First-principles data

Compound, Symmetry, System, Method, Result
HfTaC2, "P4/nmm, #129", -, r2SCAN-L, DOS near E_F (about ±0.2 eV) 0.269 states/eV per atom
YRh4CuGa2, "P4/mmm, #123", "Sn_Ga defect (14-fold site), substituted fraction x = 1/8", r2SCAN meta-GGA, energy of substitution -0.1 eV